Calculated properties

When sodium zirconium chloride (R3̄, rhombohedral) is calculated with HSE, the calculated least direct gap is 4.95 eV and the calculated band gap with spin-orbit coupling is 4.90 eV.